{"compound": "monoclinic Au₂InSb", "space_group": "P2₁/m", "system": "(010) slab, 8.6 Å thick film", "method": "PET-MAD-S 1.6 (machine-learned potential)", "surface energy per unit area [J/m2]": 0.34}
{"compound": "beta-CuGaO₂", "system": "(100) slab, 5.3 Å thick film", "method": "BLYP", "remark": "doubtful: it includes the strain energy of another functional's geometry", "surface energy per unit area [J/m2]": 0.56}
{"compound": "hexagonal WCo", "space_group": "P6̄m2", "system": "(112̄0) slab, 4.0 Å thick film", "method": "EAM (force field)", "surface energy per unit area [J/m2]": 2.52}
{"compound": "periclase (MgO)", "system": "(110) slab, 12.0 Å thick film", "method": "rigid-ion Morse (force field)", "surface energy per unit area [J/m2]": 2.02, "experiment": "MgO (Fm-3m): mean surface energy = 1.04 J/m² (powder, heat of solution)"}
{"compound": "Ga3AlN4", "space_group": "Cm", "system": "(010) surface, 7.9 Å film", "method": "DFT-LDA", "surface energy per unit area [J/m2]": 2.23}
{"compound": "orthorhombic ordered Hf₀.₅Zr₀.₂₅Ti₀.₂₅O₂", "space_group": "Cmm2", "system": "(010) slab, 3.4 Å thick film", "method": "SevenNet-0 (machine-learned potential)", "surface energy per unit area [J/m2]": 1.66}
{"compound": "ScZnAlO4", "space_group": "R3m", "system": "(11-20) surface, 8.0 Å film", "method": "rigid-ion Morse (force field)", "surface energy per unit area [J/m2]": 1.68}
{"compound": "tetragonal IrO₂", "space_group": "P4₂/mnm", "system": "(100) slab, 11.4 Å thick film", "method": "SevenNet-0 (machine-learned potential)", "surface energy per unit area [J/m2]": 1.14}
{"compound": "tetragonal SrCu₂As₂", "space_group": "I4/mmm", "system": "(101) slab, 7.7 Å thick film", "method": "GGA-PBEsol", "surface energy per unit area [J/m2]": 0.77}
{"compound": "monoclinic ordered Mg₀.₅Zn₀.₅O", "space_group": "C2/m", "system": "(010) slab, 6.0 Å thick film", "method": "PET-OMAD-S (machine-learned potential)", "surface energy per unit area [J/m2]": 1.83}
{"compound": "hexagonal RhAl₃", "space_group": "P6̄m2", "system": "(112̄0) slab, 8.7 Å thick film", "method": "GGA-PBEsol", "surface energy per unit area [J/m2]": 1.58}
{"compound": "orthorhombic Ca₂PbO₄", "space_group": "Pbam", "system": "(010) slab, 14.6 Å thick film", "method": "r²SCAN", "surface energy per unit area [J/m2]": 1.23}
{"compound": "trigonal Ge₂SiC", "space_group": "P3m1", "system": "(112̄0) slab, 3.5 Å thick film", "method": "GGA-PBEsol", "surface energy per unit area [J/m2]": 0.60}
{"compound": "rhombohedral ordered Cd₀.₅Hg₀.₅S₀.₅Se₀.₅", "space_group": "R3m", "system": "(112̄0) slab, 8.5 Å thick film", "method": "GGA-PBEsol", "surface energy per unit area [J/m2]": 0.28}
{"compound": "hexagonal TaSiC₂", "space_group": "P6₃mc", "system": "(101̄0) slab, 13.9 Å thick film", "method": "GGA-PBE", "remark": "doubtful: it includes the strain energy of another functional's geometry", "surface energy per unit area [J/m2]": 1.46}
{"compound": "RbBiO2", "space_group": "C2/c", "system": "(001) surface, 12.6 Å film", "method": "GGA-PBEsol", "remark": "doubtful: it includes the strain energy of another functional's geometry", "surface energy per unit area [J/m2]": 0.38}
{"compound": "delafossite PdCoO₂", "space_group": "R3̄m", "system": "(112̄0) slab, 8.6 Å thick film", "method": "PW91", "remark": "doubtful: it includes the strain energy of another functional's geometry", "surface energy per unit area [J/m2]": 1.47}
{"compound": "cubic InP", "space_group": "F4̄3m", "system": "(110) slab, 4.2 Å thick film", "method": "GGA-PBE", "surface energy per unit area [J/m2]": 0.47, "experiment": "surface energy = 0.86 J/m² (single crystal, (110) face, indentation bend fracture)"}
{"compound": "tetragonal ordered PbSe₀.₂Te₀.₈", "space_group": "I4/mmm", "system": "(110) slab, 12.8 Å thick film", "method": "GGA-PBEsol", "surface energy per unit area [J/m2]": 0.16}
{"compound": "B20 CoGe", "space_group": "P2₁3", "system": "(001) slab, 9.3 Å thick film", "method": "GGA-PBE", "surface energy per unit area [J/m2]": 1.29}
{"compound": "PbSn4Se5", "space_group": "I4/mmm", "system": "(100) surface, 6.3 Å film", "method": "GGA-PBEsol", "surface energy per unit area [J/m2]": 0.54}
{"compound": "monoclinic TaW₃Ag", "space_group": "Cm", "system": "(010) slab, 6.8 Å thick film", "method": "PET-OMAD-S (machine-learned potential)", "surface energy per unit area [J/m2]": 2.64}
{"compound": "rhombohedral ordered Sc₀.₇₅In₀.₂₅N", "space_group": "R3̄m", "system": "(112̄0) slab, 8.1 Å thick film", "method": "DFT-LDA", "remark": "doubtful: it includes the strain energy of another functional's geometry", "surface energy per unit area [J/m2]": 2.82}
{"compound": "tetragonal LaCuOSe", "space_group": "P4/nmm", "system": "(100) slab, 4.0 Å thick film", "method": "vdW-DF-C09", "surface energy per unit area [J/m2]": 1.03}
{"compound": "hexagonal LaNiSnH₂", "space_group": "P6₃/mmc", "system": "(112̄0) slab, 4.4 Å thick film", "method": "r²SCAN", "surface energy per unit area [J/m2]": 1.12}
{"compound": "zinc-blende ZnO", "system": "(110) slab, 6.5 Å thick film", "method": "GGA-PBE", "surface energy per unit area [J/m2]": 0.86}
{"compound": "W2MoSi6", "space_group": "C2/m", "system": "(100) surface, 11.8 Å film", "method": "GGA-PBE", "remark": "doubtful: it includes the strain energy of another functional's geometry", "surface energy per unit area [J/m2]": 2.45}
{"compound": "tetragonal HfCoNiSi₂", "space_group": "I4̄m2", "system": "(100) slab, 5.6 Å thick film", "method": "PET-OMat-S (machine-learned potential)", "surface energy per unit area [J/m2]": 2.23}
{"compound": "Cu3Sn", "space_group": "P63/mmc", "system": "(0001) surface, 8.5 Å film", "method": "vdW-DF-cx", "remark": "doubtful: it includes the strain energy of another functional's geometry", "surface energy per unit area [J/m2]": 1.26}
{"compound": "NbTaSi2", "space_group": "Amm2", "system": "(010) surface, 8.2 Å film", "method": "RPBE", "remark": "doubtful: it includes the strain energy of another functional's geometry", "surface energy per unit area [J/m2]": 1.95}
{"compound": "cubic CoTi", "space_group": "Pm3̄m", "system": "(110) slab, 8.3 Å thick film", "method": "PET-OMat-S (machine-learned potential)", "surface energy per unit area [J/m2]": 1.70}
{"compound": "rock-salt ScN", "space_group": "Fm-3m", "system": "(001) surface, 15.8 Å film", "method": "GGA-PBE", "surface energy per unit area [J/m2]": 1.17}